{"formula": "InGa4AlN6", "sg": "P3", "xc": "DFT-PBEsol", "lowest ω_opt(Γ) (< 0 if imaginary) [cm^-1]": 127.2, "strong-absorption onset (α = 10 μm⁻¹) [eV]": 3.380, "reflectivity at 589 nm [%]": 20.43, "n at 589 nm": 2.611, "589 nm extinction coefficient": 0.296, "n at 193 nm": 2.577}
{"formula": "Zn8S6TeSe", "sg": "Pm", "xc": "DFT-r2SCAN", "density [g cm⁻³]": 4.571, "average nearest-neighbour interatomic distance [Å]": 2.358, "lattice parameter along the a axis [Å]": 6.389, "b-axis lattice constant [Å]": 7.783, "unit-cell parameter c [Å]": 6.735, "cell angle beta (conventional cell) [deg]": 90.01}
{"formula": "Zr3NbO8", "sg": "Pmm2", "xc": "DFT-r2SCAN", "density [g cm⁻³]": 6.142, "average nearest-neighbour interatomic distance [Å]": 2.054, "lattice parameter along the a axis [Å]": 3.592, "b-axis lattice constant [Å]": 7.174, "unit-cell parameter c [Å]": 5.190, "⟨dNN⟩ (Nb site, 4-fold coordination) [Å]": 2.028}
{"formula": "Ni2CuGa", "sg": "P4/mmm", "xc": "PET-OMat-S (machine-learned potential)", "Voigt–Reuss–Hill shear modulus [GPa]": 72.60, "E_VRH [GPa]": 190.1, "C11 [GPa]": 242.6, "C12 [GPa]": 112.8, "C13 [GPa]": 143.6, "C33 [GPa]": 210.8}